Computed values

magnesium vanadium iodide MgVI4 (space group R-3m), +2.4% [11-20] uniaxial strain by PBE0 → magnetic moment 0.5 μB per atom
intermetallic NbCoGa2 (space group P4/mmm), in the VCoGa2 lattice by r²SCAN → magnetic moment 0.1 μB per atom
FePd2Al3 (space group P-3m1) by r²SCAN (remark: not the ground state) → magnetic moment 0.3 μB per atom
L10 PdMn (space group P4/mmm), (001) plane strained biaxially by +1%, remaining dimensions unchanged by DFT-LDA → magnetic moment 0.0 μB per atom
SmNi2P2 (space group Fmmm), +3% biaxial strain in the (001) plane, other dimensions held by MS0 (remark: doubtful: the run may have ended in a false, metastable or unconverged electronic or spin state) → magnetic moment 0.2 μB per atom
CrNb2CN2 (space group Immm), -3% biaxial strain in the (010) plane by HSE → magnetic moment 0.0 μB per atom
sodium molybdenum thallium fluoride NaMoTl2F6 (space group Fm-3m), under biaxial strain of +1% in the (111) plane by r2SCAN+rVV10 → magnetic moment 0.3 μB per atom
D03-ordered triiron aluminide by MVS → magnetic moment 1.8 μB per atom; vs measured: saturation moment per atom 1.3 μB